First-principles data

At the LDA on r2SCAN+rVV10 geometries level, an antipolar Pbca HfO₂ (001) slab in vacuum (6 cation layers) (Miller indices referred to a 10.0 × 5.2 × 5.0 Å cell, 2 H₂O adsorbed per 52 Å² surface cell on each side) (remark: the same calculation in r2SCAN+rVV10 missed its lab check; the bare film is only metastable) shows a binding energy per adsorbed H₂O relative to the pristine film (negative for favorable binding) of -1.989 eV.
According to PBEsol on r2SCAN+rVV10 geometries, a vacuum-separated Hf₀.₅Zr₀.₅O₂ (011) slab containing 8 cation planes and constructed from the non-centrosymmetric orthorhombic structure (space group Pca2_1) (polar c axis, alternating Hf/Zr planes, (1×2) surface cell, 1 O²⁻ added to the positive face and as many removed from the negative face per 75 Å²) (remark: not checked against measurements; the bare film is only metastable) has a ΔE per added surface charge pair vs. the bare slab (ΔE < 0 is favorable) of -1.179 eV.
According to LDA on r2SCAN+rVV10 geometries, a vacuum-separated ZrO₂ (101) slab containing 8 cation planes and constructed from the non-centrosymmetric orthorhombic structure (space group Pca2_1) (polar axis ∥ c, H₂O adsorbed on both sides (2 per side per 37 Å² cell), the positive side losing 1 H⁺ per cell to the negative side) (remark: not checked against measurements; the bare film is only metastable) has an E_ads(H₂O) per cell vs. the bare slab (negative = favourable) of -8.762 eV.